Within HSE, an O vacancy with added H near the interface of amorphous HfO2 on amorphous InGaZn4O7 (0.6 Å into the amorphous InGaZn4O7 from interface 1) (remark: one site in one model; a nearby site is lower; a lower state of another sort isn't counted; includes a wider rearrangement of the stack; a lower structure may be missing; the passivant doesn't stay bonded at the defect; its depth differs with its charge; not checked against measurements) is found to have a binding energy (positive if bound) relative to interstitial H 5.8 Å into the amorphous InGaZn4O7 (Fermi level at the VBM of amorphous InGaZn4O7) of 1.53 eV and a binding energy (positive if bound) relative to interstitial H 5.8 Å into the amorphous InGaZn4O7 (Fermi level at the CBM of amorphous InGaZn4O7) of 1.53 eV.